First-principles data

## monoclinic CrSb2S4Br in C2/m
HSE06 results
calculated smallest direct band-gap energy Eg,dir: 1.66 eV
calculated band gap including spin-orbit coupling: 1.64 eV

## tetragonal Li2YScPd2Sn2 in P-4m2
HSE06 results
calculated smallest direct band-gap energy Eg,dir: 0.63 eV
calculated band gap including spin-orbit coupling: 0.38 eV
calculated minimum direct band gap with spin-orbit coupling: 0.61 eV

## monoclinic BiBrCl2 in Cm
HSE06 results
calculated smallest direct band-gap energy Eg,dir: 3.89 eV
calculated band gap including spin-orbit coupling: 2.86 eV
calculated minimum direct band gap with spin-orbit coupling: 2.96 eV

## LiAsBr4 in C2/c
HSE06 results
calculated smallest direct band-gap energy Eg,dir: 3.41 eV
calculated band gap including spin-orbit coupling: 3.28 eV

## orthorhombic BaCaV2O7 in Pnma
HSE06 results
calculated smallest direct band-gap energy Eg,dir: 4.86 eV
calculated band gap including spin-orbit coupling: 4.85 eV

## Na4Zr5O12 in P-3m1
HSE06 results
calculated smallest direct band-gap energy Eg,dir: 4.00 eV
calculated band gap including spin-orbit coupling: 4.00 eV

## monoclinic Cs3La2CeSe6 in C2/m
HSE06 results
calculated smallest direct band-gap energy Eg,dir: 3.10 eV

## monoclinic K2Li2PaTe4 in C2/m
HSE06 results
calculated smallest direct band-gap energy Eg,dir: 2.12 eV

## monoclinic Na3AgZr2Se6 in C2/m
HSE06 results
calculated smallest direct band-gap energy Eg,dir: 1.74 eV
calculated band gap including spin-orbit coupling: 1.73 eV

## antifluorite lithium oxide
GW (G0W0 from r2SCAN) results
calculated smallest direct band-gap energy Eg,dir: 8.72 eV
renormalisation factor Z at the valence-band maximum: 0.79
Z(CBM): 0.86

## tetragonal Lu2Ti2O5Se2 in I4/mmm
HSE06 results
calculated smallest direct band-gap energy Eg,dir: 1.22 eV
calculated band gap including spin-orbit coupling: 1.02 eV
calculated minimum direct band gap with spin-orbit coupling: 1.02 eV

## tetragonal Ti3Pt4Bi2Sb2 in I-42m
r²SCAN results
calculated smallest direct band-gap energy Eg,dir: 1.12 eV
calculated band gap including spin-orbit coupling: 0.66 eV

## tetragonal CaAgBiF6 in P42nm
HSE06 results
calculated smallest direct band-gap energy Eg,dir: 5.18 eV
calculated band gap including spin-orbit coupling: 4.45 eV
calculated minimum direct band gap with spin-orbit coupling: 4.48 eV

## orthorhombic PTeCl9 in Ima2
HSE06 results
calculated smallest direct band-gap energy Eg,dir: 2.90 eV
calculated band gap including spin-orbit coupling: 2.76 eV
calculated minimum direct band gap with spin-orbit coupling: 2.76 eV

## Ba6La2Fe4O15 in Cc
HSE06 results
calculated smallest direct band-gap energy Eg,dir: 3.87 eV

## orthorhombic CsCaYF6 in Imma
HSE06 results
calculated smallest direct band-gap energy Eg,dir: 7.97 eV
calculated band gap including spin-orbit coupling: 7.97 eV

## trigonal Ba3CdSi2O8 in P-3m1
HSE06 results
calculated smallest direct band-gap energy Eg,dir: 5.70 eV
calculated band gap including spin-orbit coupling: 5.56 eV

## monoclinic CaAsO2Br in P21/m
HSE06 results
calculated smallest direct band-gap energy Eg,dir: 5.11 eV
calculated band gap including spin-orbit coupling: 4.52 eV

## tetragonal Rb2SrTa2O7 in I4/mmm
HSE06 results
calculated smallest direct band-gap energy Eg,dir: 4.15 eV
calculated band gap including spin-orbit coupling: 3.60 eV
calculated minimum direct band gap with spin-orbit coupling: 4.06 eV

## monoclinic LiNbI6 in C2/m
r2SCAN+rVV10 results
calculated smallest direct band-gap energy Eg,dir: 0.65 eV
calculated band gap including spin-orbit coupling: 0.32 eV

## cubic Ca4Mg4Ru3H22 in P-43m
r²SCAN results
calculated smallest direct band-gap energy Eg,dir: 2.84 eV

## tetragonal K5Ti3F14 in P4/mnc
r2SCAN+U results
calculated smallest direct band-gap energy Eg,dir: 1.87 eV

## orthorhombic Cd2UWO8 in Cmmm
HSE06 results
calculated smallest direct band-gap energy Eg,dir: 3.48 eV
calculated band gap including spin-orbit coupling: 3.15 eV
calculated minimum direct band gap with spin-orbit coupling: 3.25 eV

## orthorhombic Ga2CrNpO8 in Cmmm
r²SCAN results
calculated smallest direct band-gap energy Eg,dir: 0.67 eV
calculated band gap including spin-orbit coupling: 0.66 eV